DFT results

r²SCAN+rVV10 run on SiOCH, modeled as methylated amorphous SiO2 with 2.8 Si-CH3 and 1.4 OH per nm², reaction O-H* + Ru(PhEt)(Et-chd) → O-Ru(PhEt)(Et-chd·H)* (Ru(PhEt)(Et-chd) = (1-ethyl-1,4-cyclohexadiene)(ethylbenzene)ruthenium) at a full inhibitor layer of butylphosphonic acid (bound by BuPO3H2 + OH* → PC4H10O3* + H2O; 0.7 per nm²), 1.45 nm² cell (remark: one patch of a glass that a learned potential made; the slab may have a lower form) finished: r‡(H–C) for the reacting atoms = 1.15 Å, r‡(Ru–O) for the reacting atoms = 2.80 Å, r‡(O–H) for the reacting atoms = 1.73 Å, r‡(Ru–C) for the reacting atoms = 2.43 Å
r²SCAN + Boltzmann transport run on CaPd2P2 in I4/mmm (remark: this method missed its lab check) finished: a-axis electron mean free path at 295 K, ρλ/ρ_ph = 5.23 nm, c-axis electron mean free path at 295 K, ρλ/ρ_ph = 8.29 nm, current-weighted electron mean free path along the a axis at 295 K = 6.49 nm, current-weighted electron mean free path along the c axis at 295 K = 8.86 nm
PBEsol run on aluminum cluster containing 6 atoms, supported on rhodium(111), lowest heaped or upright form finished: min. d(Al–Al), intracluster = 2.59 Å, shortest bond length to surface Rh = 2.36 Å, cluster charge by Bader (QTAIM) partitioning = 5.45 e, Hirshfeld net spin population N↑ − N↓ of the cluster = 0.0 μ_B, E_adh (vs. isolated cluster at its as-adsorbed geometry, positive if bound) = 16.76 eV
PBEsol on HSE06 geometries run on β-CSi, chlorine dopant on a carbon site (Cl_C), 3C polytype, charge +2, spin 1/2, about Td symmetry, nucleus: C with 4 Si at 1.88 to 1.89 Å, 5.25 Å from the atom with the most spin, mean of 4 alike (remark: the cell is far too small for this state) finished: carbon-13 contact hyperfine coupling = 12.2 MHz, b(¹³C) (where A∥ = a + 2b) = 0.02 MHz, ∫(ρ↑ − ρ↓) dV over the atom's Voronoi cell = 0.002 electrons
harmonic transition-state theory on RPBE//rev-vdW-DF2 run on conversion of Al(N(CH3)2)F(ad) to AlF(ad) + N(CH3)2(ad) on the mixed Al/Rh termination of RhAl(110) finished: decadic logarithm of the forward rate coefficient in s⁻¹ at 200 °C = 4.4, decadic logarithm of the forward rate coefficient in s⁻¹ at 300 °C = 5.8, decadic logarithm of the forward rate coefficient in s⁻¹ at 400 °C = 6.8, base-10 logarithm of the per-site reverse rate constant in s⁻¹ at 300 °C and unit coverages = 10.5
scalar-relativistic r²SCAN run on isolated Cs⁰–Os⁰ atom pair, lowest electronic state found, spin-unrestricted finished: ⟨S²⟩ at 0.4 Å = 0.77, ⟨S²⟩ at 0.45 Å = 0.76, ⟨S²⟩ at 0.5 Å = 0.76, ⟨S²⟩ at 0.6 Å = 0.77, ⟨S²⟩ at 0.7 Å = 0.75, ⟨S²⟩ at 0.8 Å = 0.76
harmonic transition-state theory on optB88-vdW//rev-vdW-DF2 run on reaction WO2Cl2* + Zn* → WO2Cl* + ZnCl* on the W(110) surface (remark: the same calculation in rev-vdW-DF2 missed its lab check on barriers; only an estimate, as no saddle converged) finished: base-10 logarithm of the per-site reverse rate constant in s⁻¹ at 300 °C and unit coverages = 8.5
r²SCAN+rVV10 run on Ir (111), bare, inhibitor layer of aniline (bound by aniline → aniline*), 1.59 nm² cell, 0.6 molecules per nm² finished: van der Waals footprint of the molecules as a fraction of the surface area = 0.25, diameter of the largest opening between the molecules = 8.2 Å, ⟨z_top⟩ of the adsorbed molecules relative to the surface = 2.8 Å
HSE06 run on an O vacancy with added Cl near the interface of amorphous SiO2 on amorphous InGaZnO4 (model 2), 6.6 Å into the amorphous InGaZnO4 from interface 1 (remark: one site in one model; a nearby site is lower; a lower state of another sort isn't counted; a lower structure may be missing; not checked against measurements) finished: E_reaction (passivation, Cl2 reservoir) at E_F = E_midgap of amorphous InGaZnO4, negative for exothermic = -1.68 eV, energy change on passivation from HCl, evolving 1/2 H2, with the Fermi level at midgap of amorphous InGaZnO4 (exothermic < 0) = -0.70 eV
LDA run on wurtzite AlN with Ca on 8.33% of the cation sites and Zr on 8.33% of the cation sites, stress-free, one quasi-random Al40Ca4Zr4N48 cell, single domain (remark: not checked against measurements) finished: stiffness coefficient C11 = 321 GPa, stiffness coefficient C12 = 143 GPa, stiffness coefficient C13 = 123 GPa, stiffness coefficient C33 = 274 GPa, stiffness coefficient C44 = 95 GPa
r²SCAN-D4/SMD//B3LYP-D4 with 12 explicit outer waters run on exchange equilibrium [MoO4]^2- + C4H6O5 <=> [MoO2(C4H3O5)(OH)]^2- + H2O in aqueous medium, ligand, in any protonation state: L-malate (remark: not checked against measurements, and ωB97M-V/SMD's mean absolute error on binding constants is 1.8 log units) finished: log_10 K (25 °C) = 4.7
HSE06-D3(BJ)//r²SCAN+rVV10 run on half-OH, half-H terminated Si(100)-(2×1) surface (one of each per dimer, every OH on the same side of the row), etch step (*Si)2(*SiH)Si(OH) + HF(g) → (*Si)2(*SiH)SiF + H2O(g) (HF replacing OH), 1.18 nm² cell (remark: r2SCAN+rVV10 missed its lab check on barriers) finished: activation barrier relative to the adsorbed state = 0.97 eV, transition-state energy relative to the separated reactants = 0.28 eV, reverse activation energy from the adsorbed products = 0.94 eV